First-principles data

amorphous In-Ga-Zn oxide (In:Ga:Zn = 2:1:1), O atom (neighbours In at 2.07 Å (which has 5 O), In at 2.12 Å (6 O), In at 2.15 Å (6 O)), defect-free, quenched sample 1, 1 eV broadening, energy scale calibrated to ZnO's measured peak by r²SCAN with a full core hole (remark: not checked against measurements; a learned potential made the glass) -> O K-edge absorption cross section at the 1st of 5 peaks 0.87 Mb, cross section at the 2nd of 5 maxima in the O K-edge NEXAFS 0.66 Mb, absolute height of the 3rd of 5 oxygen K-edge absorption peaks 0.73 Mb, photoabsorption cross-section σ at O K-edge peak 4 of 5 0.46 Mb, photoabsorption cross-section σ at O K-edge peak 5 of 5 0.45 Mb
amorphous 1:3:2 indium-gallium-zinc oxide, O atom (neighbours Ga at 1.84 Å (which has 4 O), Ga at 1.88 Å (5 O), In at 2.15 Å (6 O)), quenched sample no. 3, free of defects, convolved with a 1 eV broadening function, energies calibrated on the observed peak of ZnO by r²SCAN with a full core hole (remark: not checked against measurements; a learned potential made the glass) -> O K-edge absorption cross section at the 1st of 2 peaks 1.05 Mb, cross section at the 2nd of 2 maxima in the O K-edge NEXAFS 1.02 Mb
amorphous In-Ga-Zn oxide (In:Ga:Zn = 10:1:1), O atom (neighbours In at 2.07 Å (which has 5 O), In at 2.10 Å (6 O), In at 2.13 Å (6 O); 2.88 Å from the defect) at an O vacancy (charge 0; the missing O was bonded to 3 In; nearest metals In at 1.9 Å, In at 2.0 Å, In at 2.3 Å, In at 3.5 Å and In at 3.8 Å), 1 eV broadening, energy scale calibrated to ZnO's measured peak by r²SCAN with half a core hole (remark: not checked against measurements; a learned potential made the glass; it may ionize in a larger cell) -> O K-edge absorption cross section at the 1st of 2 peaks 0.93 Mb, cross section at the 2nd of 2 maxima in the O K-edge NEXAFS 1.17 Mb
amorphous InGaZnO4, O atom (neighbours Zn at 1.96 Å (which has 4 O), Ga at 2.03 Å (5 O), In at 2.13 Å (5 O), In at 2.29 Å (6 O); 2.71 Å from the defect) at an O vacancy (charge +2; the missing O was bonded to 1 In, 1 Ga and 2 Zn; nearest metals Zn at 2.2 Å, Zn at 2.4 Å, In at 2.4 Å, Ga at 3.0 Å and In at 3.6 Å), 1 eV broadening, energy scale calibrated to ZnO's measured peak by r²SCAN with half a core hole (remark: not checked against measurements; a learned potential made the glass; includes a lasting rearrangement of the glass) -> O K-edge absorption cross section at the 1st of 3 peaks 1.17 Mb, cross section at the 2nd of 3 maxima in the O K-edge NEXAFS 0.65 Mb, absolute height of the 3rd of 3 oxygen K-edge absorption peaks 0.74 Mb
amorphous 2:1:2 indium-gallium-zinc oxide, O atom (neighbours Zn at 1.85 Å (which has 4 O), Zn at 1.90 Å (4 O), In at 2.11 Å (5 O)), quenched sample no. 4, free of defects, convolved with a 1 eV broadening function, energies calibrated on the observed peak of ZnO by LAK with a full core hole on r²SCAN geometries (remark: not checked against measurements; a learned potential made the glass) -> O K-edge absorption cross section at the 1st of 3 peaks 1.05 Mb, cross section at the 2nd of 3 maxima in the O K-edge NEXAFS 0.45 Mb, absolute height of the 3rd of 3 oxygen K-edge absorption peaks 0.39 Mb
amorphous In-Ga-O with In:Ga = 3:1, O atom (neighbours Ga at 1.92 Å (which has 4 O), In at 2.07 Å (5 O), In at 2.24 Å (6 O)), quenched sample no. 3, free of defects, convolved with a 1 eV broadening function, energies calibrated on the observed peak of ZnO by r²SCAN with a full core hole (remark: not checked against measurements; a learned potential made the glass) -> O K-edge absorption cross section at the 1st of 2 peaks 1.01 Mb, cross section at the 2nd of 2 maxima in the O K-edge NEXAFS 0.92 Mb
amorphous 4:2:3 indium-gallium-zinc oxide, O atom (neighbours Ga at 1.87 Å (which has 4 O), In at 2.04 Å (5 O), In at 2.19 Å (6 O)), quenched sample no. 1, free of defects, convolved with a 1 eV broadening function, energies calibrated on the observed peak of ZnO by r²SCAN with a full core hole (remark: not checked against measurements; a learned potential made the glass) -> O K-edge absorption cross section at the 1st of 2 peaks 1.02 Mb, cross section at the 2nd of 2 maxima in the O K-edge NEXAFS 0.94 Mb
amorphous 1:3:6 indium-gallium-zinc oxide, O atom (neighbours Ga at 1.82 Å (which has 4 O), In at 2.03 Å (5 O), Zn at 2.16 Å (5 O)), quenched sample no. 1, free of defects, convolved with a 1 eV broadening function, energies calibrated on the observed peak of ZnO by r²SCAN with a full core hole (remark: not checked against measurements; a learned potential made the glass) -> O K-edge absorption cross section at the 1st of 3 peaks 0.91 Mb, cross section at the 2nd of 3 maxima in the O K-edge NEXAFS 0.61 Mb, absolute height of the 3rd of 3 oxygen K-edge absorption peaks 0.45 Mb